DFT results

the ordered Hf0.5Zr0.5O2 (100) surface [Pmmn, orthorhombic] (3.6-Å-thick slab) was studied in PBE0@PBE, where its electron affinity equals 1.4 eV.